Computed values

Crystal  Case  Method  Remark  Net s spin on the atom (in its PAW sphere) [electrons]  Net p spin on the atom (in its PAW sphere) [electrons]  Net d spin on the atom (in its PAW sphere) [electrons]
a-In–Ga–Zn–O with cation ratio In:Ga:Zn = 1:3:6  In atom (neighbours O at 2.06, 2.08, 2.08, 2.18 and 2.22 Å; nearest metal Zn at 2.94 Å; 6.5 Å from the defect) at an O vacancy holding one H (charge 0; as H on metal; the missing O was bonded to 1 In and 2 Zn; nearest metals Zn at 1.8 Å, In at 2.2 Å, Zn at 2.5 Å, Zn at 2.8 Å and Zn at 3.0 Å)  HSE06 on r²SCAN geometries  a learned potential made the glass; it may ionize in a larger cell; this form is never the stable one in HSE06  0.004  0.000  0.000
a-In-Zn-O (cation ratio In:Zn = 1:2)  In atom (neighbours O at 2.04, 2.05, 2.15 and 2.15 Å; nearest metal In at 2.86 Å; 4.06 Å from the defect) at an O vacancy (charge +1; the missing O was bonded to 2 In and 2 Zn; nearest metals Zn at 2.1 Å, Zn at 2.2 Å, In at 2.3 Å, In at 2.6 Å and Zn at 3.3 Å)  HSE06 on r²SCAN geometries  a learned potential made the glass; it may ionize in a larger cell; this form is never the stable one in HSE06  0.047  0.031  0.013
a-In-Ga-O (cation ratio In:Ga = 1:5)  Ga atom (neighbours O at 1.82, 1.84 and 1.86 Å; nearest metal Ga at 3.00 Å; 1.66 Å from the defect) with the most spin in its sphere at an O vacancy (charge +1; the missing O was bonded to 1 In and 2 Ga; nearest metals Ga at 1.7 Å, In at 1.9 Å, Ga at 2.3 Å, Ga at 3.2 Å and Ga at 3.4 Å)  HSE06 on r²SCAN geometries  a learned potential made the glass; this form is never the stable one in HSE06  0.076  0.095  0.017
a-Ga-Zn-O (cation ratio Ga:Zn = 5:1)  Ga atom (neighbours O at 1.81, 1.84, 1.86 and 1.87 Å; nearest metal Ga at 3.05 Å; 2.39 Å from the defect) at interstitial H (charge 0; as H on metal; nearest metals Ga at 2.0 Å, Ga at 2.4 Å, Ga at 2.9 Å, Ga at 3.0 Å and Ga at 3.0 Å)  LAK on r²SCAN geometries  a learned potential made the glass; this form is never the stable one in HSE06  -0.002  -0.005  -0.001